Computed values

Crystal & System & Method & Remark & Ground-state q$_{Bader}$(O) [e] & Bader charge of O with the core hole (hole charge included) [e] & Peak-to-peak variation of the initial-state oxygen 1s shift among like atoms [eV] \\
\hline
hydroxylated m-HfO$_2$(001) slab with 7.6 bridge-bonded OH per nm² of surface & surface O atom (bonded to 2 Hf, and to Hf of the adsorbate; 0.1 Å below the adsorbate-free surface's top heavy atom; one of 2 alike) beside the adsorbed product of the step O-H* + O-Hf(C5H5)(NMe2)2* → (O)2Hf(C5H5)(NMe2)* + HNMe2 (earlier: HfCp(NMe2)3 binds at O-H and loses NMe2 as HNMe2), coverage 0.95 per nm² & r2SCAN on r2SCAN+rVV10 geometries & the product may have lower forms & -1.27 & -0.78 & 0.13 \\